{"formula": "Ba2MnO2(CO3)", "sg": "Pc, No. 7", "xc": "r2SCAN meta-GGA", "density [g/cm³]": 5.24, "energy above competing phases [meV/atom]": 82, "cohesive energy [eV/atom]": 5.62}
{"formula": "Ba2NiNbO6", "sg": "Fm-3m, No. 225", "xc": "r²SCAN+U", "formation energy [eV/atom]": -2.69}
{"formula": "Rb2CuTi2F12", "sg": "P-1, No. 2", "xc": "r²SCAN+U", "density [g/cm³]": 3.69, "energy above competing phases [meV/atom]": 29}
{"formula": "ScAlCO", "sg": "P63mc, No. 186", "xc": "r²SCAN+rVV10", "density [g/cm³]": 3.60, "energy above competing phases [meV/atom]": -37, "cohesive energy [eV/atom]": 6.59}